Calculated properties

compound & space group & case & functional & remark & electron effective mass m* [m_e] \\
\hline
monoclinic MgCd$_{2}$Te$_{3}$ & C2, No. 5 & [100]–[010] shear strain: +1.5% & DFT-r2SCAN & - & 0.11 \\
La4Ti3O12 & R-3 & - & DFT-r2SCAN & doubtful & 1.79 \\
rhombohedral ZnIn$_{4}$P$_{4}$S & R3m, No. 160 & - & DFT-r2SCAN & - & 0.10 \\
monoclinic Cs$_{2}$HgSe$_{2}$ & C2/m, No. 12 & -1.2% (001) biaxial strain & DFT-PBEsol & - & 0.37 \\
hexagonal NaNbS$_{2}$ & P$\bar{6}$m2, No. 187 & -1% (0001) biaxial strain & HLE17 & - & 0.69 \\
orthorhombic hafnium(IV) oxide & Pbcn, No. 60 & - & DFT-HSE06 & - & 0.93 \\
hexagonal ScIn$_{3}$C$_{3}$ & P6$_{3}$/mmc, No. 194 & constrained to the ScGa$_{3}$C$_{3}$ lattice & HSE12s & - & 0.62 \\
YbBiO4 & I41/amd & on the lattice of YbVO4 & DFT-PBEsol & - & 0.17 \\
monoclinic C$_{6}$H$_{6}$BrN & P2$_{1}$/m, No. 11 & - & r2SCAN+rVV10 & doubtful & 4.14 \\
monoclinic CaIn$_{2}$SiO$_{6}$ & Cc, No. 9 & -2.4% (001) biaxial strain & DFT-r2SCAN & - & 0.37 \\
orthorhombic ScHfNO$_{2}$ & I2$_{1}$2$_{1}$2$_{1}$, No. 24 & - & mBJ & - & 0.86 \\
La2S2HF & P-6m2 & - & DFT-HSE06 & - & 0.40 \\
rhombohedral K$_{2}$BaSnI$_{6}$ & R3, No. 146 & external pressure of 2 GPa & DFT-r2SCAN & - & 1.16 \\
ferroelectric lithium metatantalate & R3c, No. 161 & - & TASK & doubtful & 1.04 \\
monoclinic C$_{4}$H$_{10}$ & P2$_{1}$/c, No. 14 & external pressure of 2 GPa & r2SCAN+D3(BJ) & - & 1.76 \\
orthorhombic Cs$_{4}$Au$_{2}$PBi & Amm2, No. 38 & - & r2SCAN+rVV10 & - & 0.45 \\
C4H9PO4S & Pc & - & r2SCAN+D3(BJ) & - & 3.07 \\
tetragonal InBiTa$_{2}$O$_{8}$ & I$\bar{4}$, No. 82 & - & GAM & doubtful & 0.97 \\
cubic RbKZnTe & F$\bar{4}$3m, No. 216 & - & DFT-PBEsol & - & 0.38 \\
NaBaHgBi & F-43m & +0.5% biaxial strain in the (111) plane & DFT-HSE06 & doubtful & 0.39 \\
HgCd4S3Se2 & Imm2 & on the lattice of HgZn4S3Se2 & DFT-r2SCAN & - & 0.12 \\
Ba2BiNbO6 & C2/m & - & DFT-PBEsol & - & 0.48 \\
CH7P7O4 & Pc & +2% biaxial strain in the (100) plane & r2SCAN+D3(BJ) & - & 2.42 \\
tetragonal Ba$_{2}$AgSbO$_{6}$ & I4/m, No. 87 & +2.4% uniaxial deformation along [001] & DFT-HSE06 & - & 3.94 \\
hexagonal SrHOF & P6$_{3}$mc, No. 186 & - & DFT-r2SCAN & - & 0.50 \\
cubic Sn$_{3}$CdS$_{4}$ & P$\bar{4}$3m, No. 215 & - & r2SCAN+rVV10 & doubtful: the gap is so narrow that the bands may be inverted & 0.34 \\
3R-LaCuO$_{2}$ & - & +3% (11$\bar{2}$0) biaxial strain & vdW-DF & - & 0.76 \\
Cd2BeS2Se & Imm2 & - & DFT-r2SCAN & - & 0.19 \\
orthorhombic Ba$_{2}$ScNbO$_{6}$ & Amm2, No. 38 & -4.5% (010) biaxial strain & DFT (LDA) & - & 0.82 \\
trigonal RhC$_{6}$N$_{6}$H$_{3}$ & P$\bar{3}$1m, No. 162 & +2.4% biaxial (0001) strain at constant perpendicular cell length & GLLB-SC & doubtful & 1.88 \\
Mg3WN4 & C2/m & - & mTASK & - & 1.32 \\
BeTe & F-43m & +2.4% uniaxial strain along [110] & GAM & - & 0.43 \\